Calculated properties

Y2NiAl8 in P4/mmm, neutral Y vacancy, 33-atom cell by r²SCAN → mean outward shift of the defect site's first shell of neighbours -0.108 Å, largest shift of a host atom 0.147 Å